Simulation summary

Hf2CN(010) slab (C2/m), t_film = 6.5 Å by DFT (r2SCAN) -> work function φ 3.3 eV
zinc-blende HfC(110) slab, t_film = 10.7 Å by hybrid DFT (HSE06) -> electron affinity 2.8 eV
Fe2CoNi3(100) slab (C2), t_film = 8.1 Å by DFT (PBE) -> computed bandgap energy 0.0 eV
Cs2Pt3S2Se2 (Fmm2) by DFT (PBE) (remark: doubtful) -> average electron effective mass 1.00 m0